Computed values

[DFT (LDA)] MoS₂, two-dimensional structure, two layers, turned 180°, S over S: theoretical band gap Eg = 1.53 eV
[HSE06@PBE] ZnCdTe2 (P3m1), 1 + 1 superlattice: theoretical band gap Eg = 1.35 eV
[DFT-HSE06] Ba2Sr2TeSe3 (P4mm), 2 + 2 superlattice: theoretical band gap Eg = 2.72 eV
[DFT-PBE] SrTiO₃ (No. 99): theoretical band gap Eg = 1.88 eV [lab value: SrTiO3 (Pm-3m): band gap = 3.2 eV (298 K)]
[DFT-PBEsol] ordered InI₀.₅Br₀.₅ (No. 38), 1 + 1 superlattice: theoretical band gap Eg = 0.74 eV
[DFT-PBE] Ta₂CN (No. 187), 1 + 1 superlattice: theoretical band gap Eg = 0.00 eV
[rev-vdW-DF2] Sn2Ge2S3Se4Te (P3m1), 4 + 4 superlattice: theoretical band gap Eg = 0.00 eV
[B3PW91] Ga4SbAs3 (P3m1): theoretical band gap Eg = 0.46 eV [lab value: GaAs0.75Sb0.25 (alloy, F-43m): band gap = 1.08 eV (film, 300 K, photoemission)]
[HSEsol] ScTlSeS (No. 11), 2 + 2 superlattice: theoretical band gap Eg = 1.00 eV
[revTPSS] AgCuIn₂Se₂S₂ (No. 5), 1 + 1 superlattice (remark: doubtful: the gap is so narrow that the bands may be crossed or inverted): theoretical band gap Eg = 0.03 eV
[r²SCAN+rVV10] GaAlAsSb (No. 160): theoretical band gap Eg = 0.77 eV
[GW (G₀W₀@LDA)] Cs₂Na₂TeS (No. 99), 1 + 1 superlattice: theoretical band gap Eg = 3.06 eV
[SCAN] Y3SiGeF (Pmm2), 1 + 1 superlattice: theoretical band gap Eg = 0.00 eV
[DFT (LDA)] ordered Al₀.₅Ga₀.₅Sb (No. 156), 3 + 3 superlattice: theoretical band gap Eg = 0.19 eV
[HSE06@PBE] WSeTe (No. 187): theoretical band gap Eg = 1.16 eV
[DFT (LDA)] PtS2, sheet, two layers, turned 180°, S over a deeper S: theoretical band gap Eg = 0.92 eV
[rev-vdW-DF2] GeBi₂Te₄, two-dimensional structure, two layers, parallel, Te over Te: theoretical band gap Eg = 0.00 eV
[HSE06@PBE] Cs₂Cd₂Br₃Cl₃ (No. 166), 1 + 1 superlattice: theoretical band gap Eg = 2.13 eV
[DFT-r2SCAN] CdHgZn₂Se₂Te₂ (No. 7), 2 + 2 superlattice: theoretical band gap Eg = 0.68 eV
[DFT-r2SCAN] PtPdGeSi (No. 6): theoretical band gap Eg = 0.00 eV
[PBE+D3] SnSe₂, two-dimensional structure, two layers, turned 180°, Se over Se: theoretical band gap Eg = 0.66 eV
[DFT-PBEsol] Fe₂Co₂PdPtNi₂ (No. 47), 1 + 1 superlattice: theoretical band gap Eg = 0.00 eV
[SCAN] ordered Hf₀.₅Ti₀.₅ (No. 187), 1 + 1 superlattice: theoretical band gap Eg = 0.00 eV
[HSE06@PBE] ordered In₀.₅Ga₀.₅S, two-dimensional structure, two layers, turned 180°, S over Ga: theoretical band gap Eg = 2.24 eV
[rSCAN] Y₄SbBi₃ (No. 221): theoretical band gap Eg = 0.00 eV
[PBE0@PBE] InGaAsP (Pmm2), 1 + 1 superlattice: theoretical band gap Eg = 1.37 eV
[DFT-r2SCAN] HfCo₂Ge (No. 123): theoretical band gap Eg = 0.00 eV
[PBE0@PBE] AlN: theoretical band gap Eg = 6.18 eV [lab value: band gap = 6.2 eV (wurtzite, 298 K)]
[PBE+D3(BJ)] GaTe, sheet: theoretical band gap Eg = 1.54 eV
[GLLB-SC] SrSeS (No. 65), 1 + 1 superlattice: theoretical band gap Eg = 2.10 eV
[HSE06@PBE] GaSe, two-dimensional structure: theoretical band gap Eg = 2.86 eV
[DFT-PBEsol] Ba₂SnGeO₆ (No. 123), 1 + 1 superlattice: theoretical band gap Eg = 0.00 eV